Relaxed structures from a DFT study of Ni(CH2CHCH2)Cp adsorbed on Ni-terminated δ-Ni2Si(100) (axes b < a < c) precovered with 2.9 N(CH3)2 per nm²

They can include metastable forms and reference structures, such as a clean host or a free molecule. Learned potentials proposed many of the starting structures, and made any amorphous part.

A slab (C14H28N3Ni49Si24), relaxed in rev-vdW-DF2 with the first 32 atoms held:
118
Lattice="10.2355 0 0 -0.551 10.2207 0 0 0 27.5" pbc="T T F"
Ni 0.311 1.679 6
Ni 7.85 4.234 6
Ni 5.154 6.789 6
Ni 2.457 9.344 6
Ni 4.737 0.949 6.646
Ni 2.041 3.504 6.646
Ni 9.58 6.059 6.646
Ni 6.883 8.614 6.646
Si 9.008 0.055 6.872
Si 6.311 2.61 6.872
Si 3.615 5.165 6.872
Si 0.918 7.72 6.872
Si 2.542 1.332 7.232
Si -0.155 3.887 7.232
Si 7.384 6.443 7.232
Si 4.687 8.998 7.232
Ni 8.507 2.226 7.459
Ni 5.81 4.782 7.459
Ni 3.114 7.337 7.459
Ni 0.417 9.892 7.459
Ni 6.777 0.401 8.104
Ni 4.081 2.956 8.104
Ni 1.384 5.511 8.104
Ni 8.923 8.067 8.104
Ni 0.762 2.154 8.508
Ni 8.3 4.709 8.508
Ni 5.604 7.264 8.508
Ni 2.907 9.819 8.508
Ni 9.268 0.329 9.154
Ni 6.571 2.884 9.154
Ni 3.874 5.439 9.154
Ni 1.178 7.994 9.154
Si 2.293 3.778 9.266
Si 9.821 6.331 9.31
Si 5.003 1.207 9.354
Si 7.135 8.87 9.427
Si 0.673 10.144 9.721
Si 8.739 2.478 9.788
Si 6.058 5.038 9.767
Si 3.35 7.609 9.775
Ni 2.792 1.59 9.872
Ni 0.081 4.156 9.896
Ni 7.635 6.681 9.975
Ni 4.928 9.252 9.99
Ni 9.373 8.534 10.53
Ni 7.175 0.839 10.617
Ni 4.502 3.347 10.553
Ni 1.812 6.006 10.57
Ni 0.368 1.608 11.008
Ni 5.189 6.876 10.982
Ni 2.444 9.444 11.038
Ni 7.941 4.327 11.073
Ni 1.994 3.493 11.461
Ni 4.744 0.956 11.636
Ni 9.632 6.098 11.579
Ni 6.905 8.441 11.727
Si 3.579 5.168 11.901
Si 0.924 7.747 12.02
Si 8.412 10.198 11.959
Si 6.271 2.594 12.098
Ni 5.813 4.811 12.104
Si 2.581 1.373 12.185
Ni 8.549 2.207 12.198
Si -0.159 3.942 12.22
Ni 3.107 7.358 12.28
Si 4.811 9.079 12.343
Ni 0.453 9.969 12.626
Si 7.612 6.269 12.672
Ni 9.053 8.177 12.914
Ni 3.978 3.129 12.977
Ni 1.459 5.485 12.968
Ni 6.862 0.487 13.132
Ni 0.788 2.268 13.468
N 4.038 8.324 13.83
H 7.627 3.647 14.111
H 5.396 6.718 14.11
H 2.632 9.872 14.12
N 7.674 5.748 14.388
C -0.058 9.159 14.447
H 8.933 1.028 14.463
C 3.702 4.36 14.722
C 2.621 5.374 14.713
C 4.964 7.552 14.671
H 9.143 8.783 14.673
C 3.291 9.225 14.71
C 0.686 0.316 14.838
C 9.909 1.325 14.844
H 0.707 8.468 14.808
H 5.586 2.416 14.901
C 3.092 3.094 14.903
C 7.782 4.397 14.895
C 1.387 4.718 14.91
H 2.783 6.425 14.927
N 6.746 0.67 14.983
C 1.636 3.269 15.018
H 4.735 4.606 14.973
H 5.762 8.214 15.022
H 7.679 7.687 15.158
H 3.574 2.21 15.314
H 8.78 4.213 15.343
H 0.486 5.193 15.304
H 3.998 9.851 15.278
H 1.615 0.528 15.38
H 2.687 8.636 15.424
C 7.847 6.663 15.493
C 6.017 1.729 15.637
H 4.441 7.161 15.558
H 7.55 9.394 15.591
H 9.83 1.982 15.714
H 7.035 4.241 15.695
H 1.206 2.784 15.901
H 8.868 6.602 15.926
C 6.864 10.129 16.015
H 5.201 1.337 16.286
H 6.683 2.298 16.317
H 7.13 6.44 16.308
H 8.007 0.574 16.678
H 6.14 9.601 16.674

A slab (C14H28N3Ni49Si24), relaxed in rev-vdW-DF2 with the first 32 atoms held:
118
Lattice="10.2355 0 0 -0.551 10.2207 0 0 0 27.5" pbc="T T F"
Ni 0.311 1.679 6
Ni 7.85 4.234 6
Ni 5.154 6.789 6
Ni 2.457 9.344 6
Ni 4.737 0.949 6.646
Ni 2.041 3.504 6.646
Ni 9.58 6.059 6.646
Ni 6.883 8.614 6.646
Si 9.008 0.055 6.872
Si 6.311 2.61 6.872
Si 3.615 5.165 6.872
Si 0.918 7.72 6.872
Si 2.542 1.332 7.232
Si -0.155 3.887 7.232
Si 7.384 6.443 7.232
Si 4.687 8.998 7.232
Ni 8.507 2.226 7.459
Ni 5.81 4.782 7.459
Ni 3.114 7.337 7.459
Ni 0.417 9.892 7.459
Ni 6.777 0.401 8.104
Ni 4.081 2.956 8.104
Ni 1.384 5.511 8.104
Ni 8.923 8.067 8.104
Ni 0.762 2.154 8.508
Ni 8.3 4.709 8.508
Ni 5.604 7.264 8.508
Ni 2.907 9.819 8.508
Ni 9.268 0.329 9.154
Ni 6.571 2.884 9.154
Ni 3.874 5.439 9.154
Ni 1.178 7.994 9.154
Si 2.301 3.768 9.225
Si 5.004 1.198 9.345
Si 9.825 6.34 9.283
Si 7.13 8.879 9.407
Si 0.654 10.145 9.694
Si 8.748 2.471 9.785
Ni 0.094 4.154 9.841
Si 6.063 5.05 9.757
Si 3.344 7.607 9.789
Ni 2.789 1.57 9.866
Ni 7.647 6.707 9.973
Ni 4.91 9.238 10.007
Ni 4.509 3.343 10.529
Ni 7.177 0.826 10.594
Ni 1.801 6.001 10.563
Ni 9.393 8.568 10.643
Ni 0.353 1.583 11.046
Ni 7.94 4.308 11.069
Ni 5.19 6.869 11.055
Ni 2.33 9.423 11.075
Ni 2.029 3.462 11.408
Ni 9.646 6.072 11.519
Ni 4.721 0.891 11.615
Ni 6.885 8.508 11.705
Si 3.587 5.161 11.888
Si 6.261 2.572 12.04
Si 8.355 10.185 12.033
Si -0.138 3.871 12.103
Ni 5.803 4.767 12.134
Si 0.868 7.711 12.146
Si 2.542 1.316 12.165
Ni 8.539 2.2 12.213
Ni 3.048 7.361 12.267
Si 7.465 6.332 12.404
Si 4.792 9.034 12.41
Ni 0.3 9.958 12.728
Ni 4.011 3.059 12.915
Ni 1.504 5.344 12.951
Ni 6.811 0.548 13.114
Ni 9.025 8.033 13.107
Ni 0.887 2.3 13.496
N 3.859 8.384 13.858
H 2.649 10.105 14.038
H 9.481 4.923 14.1
N 8.072 6.504 14.163
H 4.955 6.639 14.237
H 8.989 1.126 14.568
H 6.696 3.155 14.585
C 3.679 4.212 14.703
C 3.103 9.335 14.668
C 10.048 1.226 14.821
C 2.31 4.777 14.757
H 4.587 4.798 14.816
C 8.903 5.499 14.824
C 4.324 7.351 14.773
H 6.645 7.882 14.787
C 9.509 8.923 14.835
C -0.036 10.176 14.793
N 6.717 1.06 14.912
C 3.611 2.815 14.93
C 1.447 3.662 15.105
H 4.443 2.156 15.179
C 2.227 2.478 15.187
H 3.452 6.833 15.185
C 7.208 7.045 15.201
H 2.315 8.785 15.209
H 8.473 9.026 15.168
H 0.975 10.175 15.195
H 2.116 5.731 15.261
H -0.166 8.111 15.322
C 6.907 2.421 15.377
H 8.273 4.806 15.409
H 3.767 9.825 15.4
H 9.607 5.994 15.52
H 0.468 3.797 15.559
H 6.529 6.266 15.586
H 4.857 7.791 15.63
H -0.047 1.817 15.736
H 7.95 2.591 15.723
H 1.965 1.594 15.759
H 6.063 9.364 15.776
C 6.825 0.179 16.05
H 7.81 7.4 16.055
H 6.257 2.639 16.252
H 7.838 0.215 16.514
H 6.113 0.475 16.852

A slab (C14H28N3Ni49Si24), relaxed in rev-vdW-DF2 with the first 32 atoms held:
118
Lattice="10.2355 0 0 -0.551 10.2207 0 0 0 27.5" pbc="T T F"
Ni 0.311 1.679 6
Ni 7.85 4.234 6
Ni 5.154 6.789 6
Ni 2.457 9.344 6
Ni 4.737 0.949 6.646
Ni 2.041 3.504 6.646
Ni 9.58 6.059 6.646
Ni 6.883 8.614 6.646
Si 9.008 0.055 6.872
Si 6.311 2.61 6.872
Si 3.615 5.165 6.872
Si 0.918 7.72 6.872
Si 2.542 1.332 7.232
Si -0.155 3.887 7.232
Si 7.384 6.443 7.232
Si 4.687 8.998 7.232
Ni 8.507 2.226 7.459
Ni 5.81 4.782 7.459
Ni 3.114 7.337 7.459
Ni 0.417 9.892 7.459
Ni 6.777 0.401 8.104
Ni 4.081 2.956 8.104
Ni 1.384 5.511 8.104
Ni 8.923 8.067 8.104
Ni 0.762 2.154 8.508
Ni 8.3 4.709 8.508
Ni 5.604 7.264 8.508
Ni 2.907 9.819 8.508
Ni 9.268 0.329 9.154
Ni 6.571 2.884 9.154
Ni 3.874 5.439 9.154
Ni 1.178 7.994 9.154
Si 2.308 3.766 9.266
Si 9.812 6.334 9.329
Si 7.105 8.9 9.367
Si 5.017 1.209 9.456
Si 3.364 7.6 9.734
Si 0.681 10.161 9.703
Si 8.719 2.468 9.802
Si 6.056 4.995 9.794
Ni 2.802 1.589 9.921
Ni 0.076 4.133 9.859
Ni 7.615 6.73 9.936
Ni 4.888 9.23 10.071
Ni 1.764 5.933 10.507
Ni 9.374 8.584 10.541
Ni 7.168 0.813 10.559
Ni 4.533 3.36 10.602
Ni 7.975 4.379 10.956
Ni 0.315 1.556 11.091
Ni 5.288 6.76 11.071
Ni 2.402 9.462 11.091
Ni 1.949 3.47 11.444
Ni 9.566 6.083 11.596
Ni 6.831 8.632 11.64
Ni 4.754 0.917 11.75
Si 3.661 5.148 11.885
Si 9.003 0.058 12.045
Ni 3.145 7.373 12.028
Si 0.901 7.722 11.969
Si 2.548 1.33 12.225
Ni 8.391 2.312 12.169
Si -0.167 3.901 12.187
Ni 5.931 4.585 12.304
Si 7.373 6.54 12.351
Si 4.75 8.936 12.652
Ni 0.474 9.914 12.778
Si 6.061 2.451 12.935
Ni 1.5 5.524 12.871
Ni 8.978 8.169 12.896
Ni 6.939 0.415 12.98
Ni 3.802 3.115 12.996
Ni 0.773 2.209 13.548
N 6.877 5.638 13.876
H 8.78 4.731 14.121
H 4.946 6.397 14.241
N 4.763 8.741 14.431
C -0.027 8.687 14.458
N 6.302 1.716 14.622
H 2.729 8.302 14.565
H 9.228 0.628 14.71
C 2.483 5.189 14.691
C 8.017 5.247 14.711
H 0.688 7.892 14.687
H 9.139 8.408 14.73
H 4.299 1.067 14.808
C 3.089 3.852 14.797
C 5.747 5.883 14.774
H 3.051 6.101 14.824
H 6.794 8.198 14.756
C 0.376 10.002 14.85
H 8.222 2.518 14.936
C 1.082 5.081 14.853
C 0.026 0.889 14.96
C 2.001 2.954 15.141
C 0.771 3.673 15.12
H 0.417 5.892 15.147
H 5.392 4.915 15.15
H 8.471 6.147 15.167
C 3.583 8.487 15.232
C 6.006 8.83 15.195
H 6.425 9.849 15.218
H 4.027 3.753 15.344
H 1.377 10.108 15.282
C 5.141 1.368 15.443
C 7.372 2.143 15.519
H 7.677 4.595 15.522
H -0.135 3.386 15.649
H 6.061 6.475 15.648
H 2.186 2.012 15.655
H 0.11 1.476 15.882
H 3.72 7.604 15.886
H 3.327 9.331 15.9
H 5.394 0.553 16.138
H 4.843 2.227 16.069
H 7.712 1.305 16.154
H 7.007 2.931 16.204
H 5.832 8.512 16.237

A slab (C14H28N3Ni49Si24), relaxed in rev-vdW-DF2 with the first 32 atoms held:
118
Lattice="10.2355 0 0 -0.551 10.2207 0 0 0 27.5" pbc="T T F"
Ni 0.311 1.679 6
Ni 7.85 4.234 6
Ni 5.154 6.789 6
Ni 2.457 9.344 6
Ni 4.737 0.949 6.646
Ni 2.041 3.504 6.646
Ni 9.58 6.059 6.646
Ni 6.883 8.614 6.646
Si 9.008 0.055 6.872
Si 6.311 2.61 6.872
Si 3.615 5.165 6.872
Si 0.918 7.72 6.872
Si 2.542 1.332 7.232
Si -0.155 3.887 7.232
Si 7.384 6.443 7.232
Si 4.687 8.998 7.232
Ni 8.507 2.226 7.459
Ni 5.81 4.782 7.459
Ni 3.114 7.337 7.459
Ni 0.417 9.892 7.459
Ni 6.777 0.401 8.104
Ni 4.081 2.956 8.104
Ni 1.384 5.511 8.104
Ni 8.923 8.067 8.104
Ni 0.762 2.154 8.508
Ni 8.3 4.709 8.508
Ni 5.604 7.264 8.508
Ni 2.907 9.819 8.508
Ni 9.268 0.329 9.154
Ni 6.571 2.884 9.154
Ni 3.874 5.439 9.154
Ni 1.178 7.994 9.154
Si 4.995 1.206 9.326
Si 2.294 3.766 9.312
Si 9.827 6.321 9.289
Si 7.127 8.902 9.333
Si 3.369 7.613 9.729
Si 0.673 10.135 9.728
Si 8.756 2.465 9.789
Si 6.048 5.048 9.757
Ni 2.759 1.567 9.92
Ni 0.087 4.142 9.914
Ni 7.631 6.727 9.892
Ni 4.926 9.256 9.983
Ni 4.486 3.324 10.543
Ni 1.831 6.006 10.545
Ni 7.198 0.882 10.553
Ni 9.386 8.569 10.653
Ni 7.941 4.302 10.967
Ni 0.316 1.547 11.116
Ni 5.143 6.881 11.075
Ni 2.437 9.28 11.132
Ni 1.928 3.42 11.537
Ni 9.553 6.088 11.541
Ni 4.647 0.895 11.55
Ni 6.871 8.611 11.579
Si 3.567 5.069 11.85
Si 0.897 7.677 11.959
Si 8.988 0.001 12.065
Si 6.164 2.535 12.138
Ni 5.812 4.76 12.092
Si 2.48 1.284 12.222
Si 7.371 6.463 12.196
Ni 8.389 2.194 12.283
Si 9.965 3.913 12.267
Si 4.631 8.934 12.392
Ni 3.109 7.22 12.553
Ni 1.347 5.403 12.849
Ni 0.468 9.792 12.786
Ni 6.711 0.409 12.887
Ni 4.016 2.984 12.996
Ni 8.919 8.032 13.089
N 9.169 3.323 13.819
H 7.533 4.654 13.993
H 0.541 2.054 14.133
N 5.056 9.544 14.129
H 4.187 5.623 14.162
Ni 1.04 7.346 14.214
H 3.796 0.408 14.297
H 1.943 4.581 14.293
C 3.71 6.585 14.39
H 6.584 8.163 14.487
C 8.283 4.162 14.624
H 8.184 10.066 14.62
C 10.005 2.553 14.727
C 9.005 9.36 14.73
N 3.988 3.133 14.847
H 4.447 7.276 14.778
C 4.592 0.005 14.929
C 1.545 5.473 14.89
C 0.153 9.818 14.885
H 5.681 4.373 14.982
H 0.951 0.633 15.075
C 5.951 8.851 15.053
H 2.322 1.913 15.197
H 8.86 4.938 15.159
C 2.538 6.437 15.233
H 9.392 1.811 15.261
C 8.909 8.04 15.277
H 7.764 3.524 15.358
H 5.053 0.836 15.485
H 0.249 3.203 15.477
H 8.004 7.491 15.521
C 5.006 3.798 15.623
H 0.82 5.156 15.642
H 6.573 9.578 15.601
C 3.028 2.541 15.745
C 0.839 8.804 15.654
H 3.61 9.511 15.652
H 5.385 8.295 15.824
C -0.06 7.731 15.894
H 5.615 3.065 16.203
H 2.537 6.889 16.233
H 1.778 8.977 16.172
H 2.458 3.318 16.299
H 4.56 4.492 16.37
H 3.517 1.916 16.524
H 0.085 6.925 16.612

A slab (C14H28N3Ni49Si24), relaxed in rev-vdW-DF2 with the first 32 atoms held:
118
Lattice="10.2355 0 0 -0.551 10.2207 0 0 0 27.5" pbc="T T F"
Ni 0.311 1.679 6
Ni 7.85 4.234 6
Ni 5.154 6.789 6
Ni 2.457 9.344 6
Ni 4.737 0.949 6.646
Ni 2.041 3.504 6.646
Ni 9.58 6.059 6.646
Ni 6.883 8.614 6.646
Si 9.008 0.055 6.872
Si 6.311 2.61 6.872
Si 3.615 5.165 6.872
Si 0.918 7.72 6.872
Si 2.542 1.332 7.232
Si -0.155 3.887 7.232
Si 7.384 6.443 7.232
Si 4.687 8.998 7.232
Ni 8.507 2.226 7.459
Ni 5.81 4.782 7.459
Ni 3.114 7.337 7.459
Ni 0.417 9.892 7.459
Ni 6.777 0.401 8.104
Ni 4.081 2.956 8.104
Ni 1.384 5.511 8.104
Ni 8.923 8.067 8.104
Ni 0.762 2.154 8.508
Ni 8.3 4.709 8.508
Ni 5.604 7.264 8.508
Ni 2.907 9.819 8.508
Ni 9.268 0.329 9.154
Ni 6.571 2.884 9.154
Ni 3.874 5.439 9.154
Ni 1.178 7.994 9.154
Si 2.303 3.764 9.231
Si 5.005 1.218 9.331
Si 9.806 6.332 9.314
Si 7.146 8.879 9.404
Si 3.362 7.594 9.727
Si 0.66 10.155 9.743
Si 8.761 2.457 9.765
Si 6.03 5.047 9.792
Ni 2.803 1.596 9.895
Ni 0.097 4.147 9.856
Ni 4.933 9.244 9.927
Ni 7.608 6.686 10.007
Ni 7.191 0.785 10.53
Ni 9.307 8.59 10.545
Ni 1.853 5.943 10.62
Ni 4.518 3.431 10.653
Ni 7.895 4.3 11.01
Ni 2.49 9.366 11.016
Ni 0.413 1.619 11.1
Ni 5.101 6.892 11.099
Ni 2.051 3.526 11.441
Ni 4.726 0.99 11.574
Ni 9.644 5.979 11.573
Si 0.917 7.738 11.663
Ni 6.942 8.602 11.704
Si 6.312 2.597 11.928
Si 3.598 5.208 12.042
Ni 8.533 2.163 12.09
Si -0.136 3.817 12.123
Si 2.513 1.359 12.192
Si 4.712 8.998 12.243
Ni 5.786 4.751 12.314
Si 7.484 6.473 12.381
Ni 2.95 7.37 12.609
Ni 0.506 9.839 12.555
Si 8.415 10.193 12.686
Ni 6.755 0.499 12.94
Ni 9.184 7.984 12.896
Ni 1.458 5.233 13.166
Ni 3.659 3.071 13.273
Ni 2.954 9.889 13.466
N 6.762 5.632 13.873
H 8.334 4.231 14.023
H 0.75 2.329 14.114
H 5.27 7.096 14.247
N 8.173 0.22 14.413
H 5.818 2.13 14.456
H 8.723 2.249 14.536
N 2.208 3.829 14.521
C 0.168 8.779 14.498
C 2.063 7.345 14.552
C 1.651 8.779 14.588
C 7.606 4.734 14.669
C 0.862 6.53 14.696
C -0.294 7.406 14.652
C 4.782 2.313 14.779
C 5.867 6.348 14.787
H 7.249 8.414 14.754
H 5.237 10.03 14.856
C 1.16 2.903 14.954
H -0.342 9.604 14.997
H 2.982 7.059 15.073
C 4.184 10.047 15.125
C 4.13 1.087 15.199
C 8.484 1.413 15.203
H 6.979 3.975 15.163
H 9.043 7.133 15.21
H 5.194 5.619 15.259
C 7.424 9.322 15.335
H 0.333 3.462 15.439
H 0.787 5.674 15.367
H 4.749 3.12 15.519
H 3.554 5.109 15.532
H 8.148 5.298 15.452
H 1.948 9.309 15.507
H 6.439 6.835 15.596
H 3.187 1.176 15.748
H 1.537 2.184 15.709
H 7.624 1.695 15.839
C 2.76 4.391 15.75
H 3.864 9.228 15.774
H 9.349 1.224 15.871
H 8.304 9.18 15.988
H 6.567 9.501 16.005
H 3.16 3.599 16.408
H 1.987 4.904 16.356

A slab (C14H28N3Ni49Si24), relaxed in rev-vdW-DF2 with the first 32 atoms held:
118
Lattice="10.2355 0 0 -0.551 10.2207 0 0 0 27.5" pbc="T T F"
Ni 0.311 1.679 6
Ni 7.85 4.234 6
Ni 5.154 6.789 6
Ni 2.457 9.344 6
Ni 4.737 0.949 6.646
Ni 2.041 3.504 6.646
Ni 9.58 6.059 6.646
Ni 6.883 8.614 6.646
Si 9.008 0.055 6.872
Si 6.311 2.61 6.872
Si 3.615 5.165 6.872
Si 0.918 7.72 6.872
Si 2.542 1.332 7.232
Si -0.155 3.887 7.232
Si 7.384 6.443 7.232
Si 4.687 8.998 7.232
Ni 8.507 2.226 7.459
Ni 5.81 4.782 7.459
Ni 3.114 7.337 7.459
Ni 0.417 9.892 7.459
Ni 6.777 0.401 8.104
Ni 4.081 2.956 8.104
Ni 1.384 5.511 8.104
Ni 8.923 8.067 8.104
Ni 0.762 2.154 8.508
Ni 8.3 4.709 8.508
Ni 5.604 7.264 8.508
Ni 2.907 9.819 8.508
Ni 9.268 0.329 9.154
Ni 6.571 2.884 9.154
Ni 3.874 5.439 9.154
Ni 1.178 7.994 9.154
Si 2.292 3.778 9.334
Si 9.841 6.331 9.312
Si 5.003 1.211 9.35
Si 7.135 8.907 9.405
Si 8.742 2.448 9.784
Si 6.043 5.021 9.798
Si 3.345 7.566 9.79
Si 0.623 10.14 9.776
Ni 2.785 1.576 9.887
Ni 0.079 4.152 9.935
Ni 7.615 6.696 9.891
Ni 4.907 9.231 9.967
Ni 7.13 0.849 10.512
Ni 4.49 3.38 10.519
Ni 9.312 8.459 10.549
Ni 1.841 5.966 10.602
Ni 0.393 1.783 11.034
Ni 5.229 6.891 11.02
Ni 2.476 9.365 11.02
Ni 7.897 4.204 11.105
Ni 9.556 6.015 11.529
Ni 4.697 0.889 11.59
Ni 2.003 3.51 11.565
Ni 6.93 8.628 11.668
Si 0.872 7.662 12.102
Ni 0.321 9.901 12.118
Si 2.523 1.318 12.19
Ni 8.521 2.046 12.192
Si 6.282 2.59 12.25
Ni 5.752 4.783 12.18
Si 7.385 6.415 12.192
Si 10 3.815 12.314
Si 3.512 5.064 12.252
Ni 3.08 7.269 12.296
Si 4.732 8.971 12.368
Ni 6.731 0.448 12.863
Ni 4.059 2.906 12.871
Si 8.388 10.114 12.888
Ni 1.288 5.49 13.016
Ni 8.998 7.91 13
N 3.977 8.191 13.872
N 0.117 4.221 14.099
H 2.564 9.746 14.107
H 5.531 6.77 14.174
H 1.588 2.701 14.34
H 8.733 5.575 14.365
N 8.683 9.247 14.52
C 4.706 7.236 14.726
C 3.11 9.021 14.72
H 0.458 9.867 14.659
H 6.627 8.931 14.79
C 0.766 3.161 14.901
C 9.248 4.776 14.911
H 4.023 6.443 15.062
H 0.026 2.382 15.163
H 8.519 3.981 15.16
H 2.392 8.378 15.252
C -0.361 9.551 15.319
C 7.534 9.022 15.4
H 3.717 9.57 15.466
H 5.098 7.747 15.623
H 1.168 3.592 15.831
H 9.649 5.192 15.849
H -0.036 8.659 15.885
H 10.212 0.143 16.04
H 1.505 5.963 15.998
H 7.664 8.097 15.99
H 7.408 9.872 16.098
H 3.44 4.15 16.532
C 2.178 5.995 16.855
C 3.224 5.036 17.125
C 2.258 7.047 17.817
H -0.137 3.547 17.865
H 1.633 7.935 17.86
C 3.892 5.452 18.292
C 0.059 4.245 18.681
Ni 1.801 5.219 18.735
C 3.27 6.673 18.748
H 4.711 4.935 18.786
H 9.514 4.995 18.85
H 3.561 7.235 19.633
H 1.394 2.872 19.771
C 0.911 3.854 19.75
C 1.3 4.898 20.634
H 0.582 5.679 20.904
H 2.095 4.723 21.36

A slab (C14H28N3Ni49Si24), relaxed in rev-vdW-DF2 with the first 32 atoms held:
118
Lattice="10.2355 0 0 -0.551 10.2207 0 0 0 30" pbc="T T F"
Ni 0.311 1.679 6
Ni 7.85 4.234 6
Ni 5.154 6.789 6
Ni 2.457 9.344 6
Ni 4.737 0.949 6.646
Ni 2.041 3.504 6.646
Ni 9.58 6.059 6.646
Ni 6.883 8.614 6.646
Si 9.008 0.055 6.872
Si 6.311 2.61 6.872
Si 3.615 5.165 6.872
Si 0.918 7.72 6.872
Si 2.542 1.332 7.232
Si -0.155 3.887 7.232
Si 7.384 6.443 7.232
Si 4.687 8.998 7.232
Ni 8.507 2.226 7.459
Ni 5.81 4.782 7.459
Ni 3.114 7.337 7.459
Ni 0.417 9.892 7.459
Ni 6.777 0.401 8.104
Ni 4.081 2.956 8.104
Ni 1.384 5.511 8.104
Ni 8.923 8.067 8.104
Ni 0.762 2.154 8.508
Ni 8.3 4.709 8.508
Ni 5.604 7.264 8.508
Ni 2.907 9.819 8.508
Ni 9.268 0.329 9.154
Ni 6.571 2.884 9.154
Ni 3.874 5.439 9.154
Ni 1.178 7.994 9.154
Si 5.003 1.209 9.35
Si 2.29 3.777 9.327
Si 9.84 6.33 9.311
Si 7.135 8.906 9.405
Si 8.741 2.449 9.783
Si 6.047 5.021 9.794
Si 3.348 7.57 9.785
Si 0.623 10.141 9.775
Ni 2.785 1.577 9.886
Ni 0.078 4.15 9.939
Ni 7.615 6.696 9.895
Ni 4.91 9.231 9.971
Ni 7.135 0.852 10.514
Ni 4.496 3.38 10.518
Ni 9.307 8.463 10.549
Ni 1.841 5.968 10.588
Ni 0.386 1.784 11.04
Ni 5.226 6.885 11.021
Ni 2.475 9.364 11.017
Ni 7.905 4.207 11.106
Ni 9.558 6.015 11.53
Ni 4.69 0.881 11.59
Ni 2.002 3.508 11.558
Ni 6.922 8.623 11.668
Si 0.871 7.666 12.085
Ni 0.321 9.903 12.114
Si 2.522 1.318 12.187
Ni 8.517 2.058 12.204
Si 6.276 2.583 12.234
Ni 5.763 4.78 12.177
Si 3.526 5.066 12.209
Si 7.389 6.418 12.198
Si 10.006 3.817 12.334
Ni 3.076 7.268 12.285
Si 4.724 8.958 12.382
Ni 6.719 0.444 12.861
Ni 4.058 2.907 12.864
Si 8.377 10.118 12.859
Ni 1.307 5.494 12.989
Ni 9.003 7.916 13
N 3.951 8.167 13.885
N 0.168 4.256 14.104
H 2.535 9.72 14.113
H 5.436 6.673 14.184
H 1.602 2.702 14.336
H 8.806 5.634 14.378
N 8.682 9.269 14.497
H 0.44 9.948 14.618
C 4.654 7.202 14.745
C 3.077 8.993 14.728
H 6.643 8.871 14.775
C 0.875 3.261 14.936
C 9.359 4.876 14.944
H 3.934 6.454 15.12
H 2.349 8.346 15.246
H 8.654 4.105 15.311
C -0.374 9.642 15.289
H 0.15 2.558 15.385
C 7.538 9.042 15.383
H 3.675 9.54 15.481
H 5.103 7.716 15.612
H 1.412 3.774 15.752
H 9.834 5.363 15.813
H -0.03 8.786 15.898
H 10.173 0.26 15.969
H 7.711 8.158 16.026
H 7.367 9.923 16.032
H 7.683 2.134 18.101
C 8.739 2.117 18.357
H 9.268 4.311 18.373
C 9.59 3.28 18.501
C 9.528 0.97 18.606
H 8.646 10.156 18.585
C 0.671 2.845 18.792
C 0.625 1.427 18.926
H 1.54 3.477 18.954
H 1.464 0.784 19.182
Ni 9.481 2.188 20.299
H 7.966 4.1 21.433
H 7.339 2.376 21.634
C 8.204 3.043 21.563
C 9.768 1.286 22.049
H 8.983 0.53 22.146
C 9.441 2.666 22.156
H 0.538 0.948 22.304
H -0.063 3.409 22.486
